{"compound": "PdTi₄S₈", "space_group": "C2/m, #12", "method": "r2SCAN meta-GGA", "mean imaginary dielectric constant ε₂ due to interband transitions at wavelengths of 800 to 2500 nm": 19}
{"compound": "Ca4Zn3Ga", "space_group": "R-3m", "method": "r2SCAN meta-GGA", "mean imaginary dielectric constant ε₂ due to interband transitions at wavelengths of 800 to 2500 nm": 11}
{"compound": "ScCoB", "space_group": "Pnma", "method": "r2SCAN meta-GGA", "mean imaginary dielectric constant ε₂ due to interband transitions at wavelengths of 800 to 2500 nm": 27}
{"compound": "La₆IrP₂S₃", "space_group": "C2/m, #12", "method": "r²SCAN+rVV10", "mean imaginary dielectric constant ε₂ due to interband transitions at wavelengths of 800 to 2500 nm": 15}
{"compound": "LaPdAgGe₂", "space_group": "I4̄m2, #119", "method": "r2SCAN meta-GGA", "mean imaginary dielectric constant ε₂ due to interband transitions at wavelengths of 800 to 2500 nm": 18}
{"compound": "ScRu₂GaC", "space_group": "Cmcm, #63", "method": "r2SCAN meta-GGA", "mean imaginary dielectric constant ε₂ due to interband transitions at wavelengths of 800 to 2500 nm": 33}
{"compound": "YRu₆P₄", "space_group": "P6̄m2, #187", "method": "r2SCAN meta-GGA", "mean imaginary dielectric constant ε₂ due to interband transitions at wavelengths of 800 to 2500 nm": 33}
{"compound": "La4PdPt3", "space_group": "Pmm2", "method": "r2SCAN meta-GGA", "mean imaginary dielectric constant ε₂ due to interband transitions at wavelengths of 800 to 2500 nm": 16}
{"compound": "Ti₅MoZn₂", "space_group": "I4/mmm, #139", "method": "r2SCAN meta-GGA", "mean imaginary dielectric constant ε₂ due to interband transitions at wavelengths of 800 to 2500 nm": 36}
{"compound": "V₆CoSi", "space_group": "Pm3̄, #200", "method": "r2SCAN meta-GGA", "mean imaginary dielectric constant ε₂ due to interband transitions at wavelengths of 800 to 2500 nm": 66}
{"compound": "Ba2InSn3", "space_group": "Fmmm", "method": "r2SCAN meta-GGA", "mean imaginary dielectric constant ε₂ due to interband transitions at wavelengths of 800 to 2500 nm": 21}
{"compound": "TiPd4In3", "space_group": "P4/mmm", "method": "r2SCAN meta-GGA", "mean imaginary dielectric constant ε₂ due to interband transitions at wavelengths of 800 to 2500 nm": 26}
{"compound": "La2Al3Si2", "space_group": "C2/m", "method": "r2SCAN meta-GGA", "mean imaginary dielectric constant ε₂ due to interband transitions at wavelengths of 800 to 2500 nm": 38}
{"compound": "Sr2Mg3AgSn4", "space_group": "P-4m2", "method": "r2SCAN meta-GGA", "mean imaginary dielectric constant ε₂ due to interband transitions at wavelengths of 800 to 2500 nm": 15}
{"compound": "MgGa₂Ge₂", "space_group": "P3̄m1, #164", "method": "r2SCAN meta-GGA", "mean imaginary dielectric constant ε₂ due to interband transitions at wavelengths of 800 to 2500 nm": 16}
{"compound": "NbBi₂", "space_group": "C2/m, #12", "method": "r²SCAN+rVV10", "mean imaginary dielectric constant ε₂ due to interband transitions at wavelengths of 800 to 2500 nm": 23}
{"compound": "HfZr₂NiCu₂Al₃", "space_group": "Amm2, #38", "method": "r2SCAN meta-GGA", "mean imaginary dielectric constant ε₂ due to interband transitions at wavelengths of 800 to 2500 nm": 40}
{"compound": "Mg₂NiIrGe₂", "space_group": "Ibam, #72", "method": "r2SCAN meta-GGA", "mean imaginary dielectric constant ε₂ due to interband transitions at wavelengths of 800 to 2500 nm": 28}
{"compound": "YHfP₂", "space_group": "R3̄m, #166", "method": "r2SCAN meta-GGA", "mean imaginary dielectric constant ε₂ due to interband transitions at wavelengths of 800 to 2500 nm": 6.8}
{"compound": "ZrPt₆Cd", "space_group": "P4/mmm, #123", "method": "r2SCAN meta-GGA", "mean imaginary dielectric constant ε₂ due to interband transitions at wavelengths of 800 to 2500 nm": 33}
{"compound": "Ti₄Fe₅Al", "space_group": "P4/mmm, #123", "method": "r2SCAN meta-GGA", "mean imaginary dielectric constant ε₂ due to interband transitions at wavelengths of 800 to 2500 nm": 17}
{"compound": "Mg₂Pd₇Sb₂", "space_group": "Imm2, #44", "method": "r2SCAN meta-GGA", "mean imaginary dielectric constant ε₂ due to interband transitions at wavelengths of 800 to 2500 nm": 33}
{"compound": "NdRhIn", "space_group": "P6̄2m, #189", "method": "r2SCAN meta-GGA", "mean imaginary dielectric constant ε₂ due to interband transitions at wavelengths of 800 to 2500 nm": 43}
{"compound": "Nb2IrPd2", "space_group": "Immm", "method": "r2SCAN meta-GGA", "mean imaginary dielectric constant ε₂ due to interband transitions at wavelengths of 800 to 2500 nm": 33}
{"compound": "La2FeCuC", "space_group": "P4/mmm", "method": "r2SCAN meta-GGA", "mean imaginary dielectric constant ε₂ due to interband transitions at wavelengths of 800 to 2500 nm": 29}
{"compound": "UIrB₃", "space_group": "P6₃/mmc, #194", "method": "r2SCAN meta-GGA", "mean imaginary dielectric constant ε₂ due to interband transitions at wavelengths of 800 to 2500 nm": 23}
{"compound": "Co₂HfGa", "space_group": "P4/mmm, #123", "method": "r2SCAN meta-GGA", "mean imaginary dielectric constant ε₂ due to interband transitions at wavelengths of 800 to 2500 nm": 19}
{"compound": "La₃ZrP₅", "space_group": "P6₃/mcm, #193", "method": "r2SCAN meta-GGA", "mean imaginary dielectric constant ε₂ due to interband transitions at wavelengths of 800 to 2500 nm": 10}
{"compound": "ScTiSnC", "space_group": "P-3m1", "method": "r2SCAN meta-GGA", "mean imaginary dielectric constant ε₂ due to interband transitions at wavelengths of 800 to 2500 nm": 25}
{"compound": "LaY₂Pd₂Al₇", "space_group": "R3̄m, #166", "method": "r2SCAN meta-GGA", "mean imaginary dielectric constant ε₂ due to interband transitions at wavelengths of 800 to 2500 nm": 31}
{"compound": "La₈GeAs₃Se₄", "space_group": "R3̄m, #166", "method": "r²SCAN+rVV10", "mean imaginary dielectric constant ε₂ due to interband transitions at wavelengths of 800 to 2500 nm": 1.3}
{"compound": "MoInSn", "space_group": "Fddd, #70", "method": "r2SCAN meta-GGA", "mean imaginary dielectric constant ε₂ due to interband transitions at wavelengths of 800 to 2500 nm": 27}